DFT results

Within r²SCAN+rVV10 with HSE06 band edges, Ag (111) [Fm-3m] on B6As (0001) [R-3m] (remark: this method failed a lab check: a barrier's change between two metals on one substrate) is found to have an electron barrier of 1.58 eV and a hole barrier of 1.81 eV.
Within r²SCAN+rVV10 with HSE06 band edges, V5Si3 (100) [I4/mcm] on BaMg2Sb2 (10-11) [P-3m1] (remark: this method failed a lab check: a barrier's change between two metals on one substrate) is found to have an electron barrier of 0.356 eV and a hole barrier of 0.810 eV.
a film of Sn (110) [I4_1/amd] on CoSi2 (110) [Fm-3m], coincidence cell 4 was studied in r²SCAN+rVV10, where its work of separation equals 1.91 J/m², its shortest distance across equals 2.51 Å and its contact potential equals -0.468 eV.
Within DFT-r2SCAN, a (103) slab of manganese nickel arsenide MnNi7As2 (I4/mmm) is found to have a surface energy of 1.44 J/m2.
VTc (110) [Pm-3m] on ScTaO4 (010) [P2/c], coincidence cell 3 was studied in r²SCAN+rVV10 with HSE06 band edges (remark: this method failed a lab check: a barrier's change between two metals on one substrate), where its electron barrier equals 1.42 eV and its hole barrier equals 4.37 eV.
intermetallic Fe3Co2Ga3 (R3m) was studied in DFT-r2SCAN, where its strain at the best simple match to GaAs(111) that keeps its symmetry equals 2.0 %.
Within r²SCAN+rVV10 with HSE06 band edges, the Ca4Sb2O (001) [I4/mmm]/MgO (100) [Fm-3m] heterointerface is found to have a valence offset (film less substrate) of 3.10 eV and a conduction offset (film less substrate) of -2.22 eV.
monolayer PdSe2 on Zn(0001) was studied in r²SCAN+rVV10, where its unrelaxed work of separation equals 0.495 J/m², its spacing equals 2.84 Å, its work function of the contact equals 4.33 eV and its change of vacuum level on adding the sheet equals 0.212 eV.